formula	symmetry	system	method	remark	result
trigonal Hf₅ZrC₃N₃	P3m1, #156	neutral Hf monovacancy (V_Hf) (site 5 of 5), simulation box of 36 atoms	r2SCAN+SOC	-	DOS near E_F (about ±0.4 eV) 0.154 states/eV per atom
monoclinic Mg₃Sc₄Se₈	C2/m, #12	-	GGA-PBEsol	-	DOS near E_F (about ±0.4 eV) 0.316 states/eV per atom
monoclinic Sc₃InAl₃N₇	Cm, #8	neutral Al monovacancy (V_Al) (site 3 of 3), 42-atom supercell, elemental reference states	GGA-PBEsol	doubtful	E_f 7.66 eV
tetragonal NaMg₂AlSe₄	I4̄2m, #121	-	HSE	-	calculated energy gap 3.57 eV
tetragonal Ni₄Cu	I4/mmm, #139	-	r²SCAN	-	v_L (polycrystal) 5.969 km/s; polycrystalline transverse sound velocity 3.180 km/s; θ_D^el 480.3 K
orthorhombic Ru₂Ni₃Al₅(1 0 0)	Cmmm, #65	8.1 Å thick layer	GGA-PBEsol	-	DOS near E_F (about ±0.2 eV) 0.679 states/eV per atom
ZrTiSe2Te2	-	neutral Te-on-Se antisite in a sheet, 36-atom cell, from the pure elements	PET-MAD-S 1.6 (machine-learned potential)	-	E_f 0.74 eV
tetragonal Cs₂TeCl₄Br₂(1 0 0)	I4/mmm, #139	15.1 Å thick layer	DFT-LDA	-	CBM depth below vacuum 4.07 eV
monoclinic CaAu₃Sn₃(0 1 0)	P2₁/m, #11	7.0 Å thick layer	DFT-LDA	-	work function 4.29 eV
monoclinic GaI₂	C2/m, #12	Zn atom occupying a Ga lattice site (Zn_Ga), 1 out of 8	HSE06+D3(BJ)	-	calculated largest energy gap near the Fermi level 1.679 eV; calculated gap between the highest occupied and lowest unoccupied levels 0.000 eV
1T-TaS₂	-	Zn atom occupying a Ta lattice site (Zn_Ta), 25% Zn-doped	DFT-LDA	-	DOS near E_F (about ±0.4 eV) 0.280 states/eV per atom
rhombohedral ordered In₀.₂₅Al₀.₇₅N(112̄0)	R3m, #160	4.8 Å thick layer	MVS	-	ionization potential (IP) 5.22 eV
half-Heusler HfIrSb	F-43m	Y substituting for Hf, 1 in 16	HSE	doubtful: it includes the strain energy of another functional's geometry	substitutional energy 0.54 eV
monoclinic ordered LiTe₀.₅S₁.₅(0 1 0)	P2₁/c, #14	11.3 Å thick layer	SG4	-	work function 5.39 eV
orthorhombic Ti₃Co₃RuAl	C222₁, #20	-	PET-OMat-S (machine-learned potential)	-	ΔH_f -0.56 eV atom⁻¹
tetragonal Y₂AuSi₂	P4/mbm, #127	-	sX-LDA	-	DOS near E_F (about ±0.2 eV) 0.446 states/eV per atom